{"formula": "Sc5InN6", "sg": "P2/m", "case": "neutral In-on-Sc antisite (site 3 of 3), 24-atom cell", "xc": "GGA-PBE", "mean outward shift of the defect site's first shell of neighbours [Å]": 0.051, "largest shift of a host atom [Å]": 0.060}
{"formula": "rutile MoO2", "sg": "P42/mnm", "case": "(100) surface, 4.7 Å film", "xc": "GGA-PBE", "surface energy [J/m²]": 1.2}
{"formula": "tetragonal Be₁₂Pt", "sg": "I4/mmm, #139", "case": "V(Be)× (site 1 of 3), in the platinum-rich limit, using a cell of 52 atoms", "xc": "GGA-PBE", "defect formation energy [eV]": 0.1}
{"formula": "molybdenite (MoS₂)", "sg": "P6₃/mmc, #194", "case": "V(S)×, in the sulfur-rich limit, using a cell of 24 atoms", "xc": "rev-vdW-DF2", "defect formation energy [eV]": 3.3}
{"formula": "monoclinic ordered GaTe₀.₅Se₀.₂₅S₀.₂₅", "sg": "Cm, #8", "case": "nanosheet, layer count 2", "xc": "LDA", "remark": "doubtful", "electron affinity [eV]": 4.3}
{"formula": "rhombohedral ordered Sc₀.₄In₀.₂Al₀.₄N", "sg": "R3m, #160", "xc": "LDA", "lattice constant a [Å]": 3.060, "lattice constant c [Å]": 37.20}
{"formula": "orthorhombic CoPtAl₂", "sg": "Pmc2₁, #26", "case": "(010) surface, 10.3 Å thick", "xc": "GGA-PBEsol", "work function [eV]": 4.9}
{"formula": "orthorhombic PtNi₃Al₄", "sg": "Cmmm, #65", "case": "(100) surface, 14.6 Å thick", "xc": "GGA-PBEsol", "mean distance to the nearest neighbour [Å]": 2.472, "distance between the film's outermost nuclei [Å]": 14.31, "shortest distance between two atoms [Å]": 2.416}